First-principles data

DFT (r2SCAN) run on Sc3Ga2Al2N7 [R-3m, no. 166] finished: formation energy = -1.34 eV/atom
GFN1-xTB (tight binding) run on GeSiC [P3m1, no. 156], at p = 12 GPa finished: volume = 14.0 Å³/atom
DFT (r2SCAN) run on Y5LiS8 [I-4, no. 82] finished: volume = 20.5 Å³/atom
optPBE-vdW run on WRh2Al [I4/mmm, no. 139], fixed TaRh2Al cell finished: resistivity times mean free path, ρλ (in the basal plane) = 8.054 10⁻¹⁶ Ω m², resistivity times mean free path, ρλ (along c) = 9.336 10⁻¹⁶ Ω m²